## CuFe2S4 in R3m
r2SCAN results
energy offset ΔE to the next same-spin valence band: 0.00 eV

## CrPd9Al2 in P4/mmm
r2SCAN results
magnitude of the Al quadrupole coupling constant: 0.262 MHz
Al NQR frequency ν_NQR (highest line): 0.079 MHz

## MgZr6Zn in Pm-3
r2SCAN results
average Mg Bader charge: 1.40 e
average Zr Bader charge: 0.01 e
average Zn Bader charge: -1.49 e

## Ca2ScInO in P4/mmm
r2SCAN results
real permittivity ε′ at 633 nm: 1.0
imaginary part of the dielectric constant at a wavelength of 633 nm: 19

## La2CoAg in Amm2
r2SCAN results
lanthanum 5d density of states at the Fermi energy per eV per lanthanum atom: 0.81
lanthanum 4f density of states at the Fermi energy per eV per lanthanum atom: 0.082
cobalt 3d density of states at the Fermi energy per eV per cobalt atom: 0.32
silver 4d density of states at the Fermi energy per eV per silver atom: 0.027

## HfZrRh2Sb2 in R3m
r2SCAN results
magnitude of the Zr quadrupole coupling constant: 0.706 MHz
Zr NQR frequency ν_NQR (highest line): 0.212 MHz

## Pd4AgAu3 in P2/m
r2SCAN results
optical reflectivity R at 450 nm: 55 %
optical reflectivity R at 550 nm: 61 %
optical reflectivity R at 633 nm: 64 %
optical reflectivity R at 650 nm: 64 %

## PuNbO4 in C2/c
r2SCAN results
E_hull: 0.0 meV atom⁻¹
cohesive energy Ec: 6.77 eV/atom
theoretical density: 8.45 g/cm3
spin-orbit-corrected formation energy per atom: -3.254 eV/atom
experimental value: density = 8.29 g/cm³ (monoclinic)

## Ca2ZnIn3 in Pmm2
r2SCAN results
second-order elastic constant C44: 38.9 GPa
second-order elastic constant C55: 29.3 GPa
second-order elastic constant C66: 30.7 GPa

## C2H3CuN4S in P2_1/c
r2SCAN+rVV10 results
magnitude of the S quadrupole coupling constant: 37.0 MHz
S NQR frequency ν_NQR (highest line): 18.7 MHz

## Rb4Ce3VS8 in R-3m
r2SCAN+rVV10 results
ΔHf: -1.88 eV/atom

## Mg3AlSn2 in Cmmm
r2SCAN results
remark: elastically unstable
second-order elastic constant C44: -3.7 GPa
second-order elastic constant C55: 19.8 GPa
second-order elastic constant C66: 20.2 GPa

## YRh4ZnGa2 in P4/mmm
r2SCAN results
optical reflectivity R at 450 nm: 45 %
optical reflectivity R at 550 nm: 54 %
optical reflectivity R at 633 nm: 49 %
optical reflectivity R at 650 nm: 49 %

## YPdAl in Pnma
r2SCAN results
Y 4d orbital occupancy per atom: 2.0
Y 4d-band center vs. EF (occupied states): -2.45 eV
Pd 4d orbital occupancy per atom: 9.3
Pd 4d-band center vs. EF (occupied states): -3.87 eV
Al 3p orbital occupancy per atom: 2.3
Al 3p-band center vs. EF (occupied states): -2.67 eV

## TlCrHfSe4 in P2/m
r2SCAN+rVV10 shifted to the HSE06 gap results
calculated excess of the optical onset over the energy gap: 0.20 eV
optical absorption edge at 10 μm⁻¹ (direct transitions only): 1.92 eV
direct optical absorption coefficient α at λ = 589 nm: 20 per μm
photovoltaic efficiency limit of a 0.5 μm film from direct optical transitions: 28.3 %

## CdC2H3PO3·H2O in Pmn21
r2SCAN+rVV10 results
effective mass of electrons in the layer plane: 0.97 mₑ
density-of-states mass of conduction electrons: 2.1 mₑ
Nc at 300 K: 7.8e+19 cm⁻³
energy separation to the next conduction band: 0.00 eV
mh*: 3.2 mₑ
effective hole mass in the layer plane: 2.2 mₑ